Simulation summary

crystal  space group  case  functional  remark  result
Sm3Ni2B2N3  I4/mmm  -  phonons alone in r2SCAN, at 300 K  -  electron mean free path λ at 300 K (r2SCAN) 6.3 nm
Na2ZnSn4Ge (sodium zinc tin germanide)  I-42d  (1 0 3) surface plane  r²SCAN  perhaps lowered by a distortion  surface energy γ 0.54 J/m^2
CdZnSeS  P3m1  -  r2SCAN+rVV10  -  density ρ 5.06 g cm⁻³; cohesive energy per atom 3.01 eV per atom
TiNbVB6 (titanium niobium vanadium boride)  P-6m2  -  r²SCAN  -  formation energy from the elements -0.87 eV per atom
Hf2ZrB4N  R-3m  spin-orbit: if heavy  Ziman's formula (on r2SCAN's electron-phonon coupling, with PBEsol's spin-orbit correction)  -  temperature coefficient of resistivity (TCR) due to electron-phonon scattering at 300 K 0.468 % per K
ZnPt2O5 (zinc platinum oxide)  Cc  -  HSE06  -  net spin moment 0.00 μ_B/atom
Y2AlMoO6 (yttrium aluminum molybdenum oxide)  P2_1/c  -  r2SCAN+U  -  highest magnetic moment on any atom 1.70 μ_B; magnetization 0.00 T; E(lowest non-FM order) − E(FM) -1 meV per magnetic atom
Nb7Bi intermetallic  P4/nmm  (0 0 1) surface plane  r²SCAN  -  work function φ 4.06 eV
La6MgIn  P4/mmm  -  r²SCAN  -  density ρ 6.07 g cm⁻³; energy relative to the most stable decomposition products 26 meV/atom; cohesive energy per atom 3.67 eV per atom; electronic DOS g(EF) 1.13 per eV per atom
Be5Se4S  I-4  temperature: 300  r2SCAN+rVV10  -  lattice thermal conductivity κL in the c direction at 300 K from the phonon BTE with the r2SCAN functional 57.80 W/m·K; isotope effect P = κ_pure/κ_nat − 1 on the lattice thermal conductivity at 300 K in vdW-corrected r2SCAN 40.7 %
Li3CaLaAu2Te2  P4/nmm  -  r²SCAN  -  formation energy from the elements -1.04 eV per atom
Cu2HgZn2Si2Te8  P-4  -  HSE06  -  formation energy from the elements -0.30 eV per atom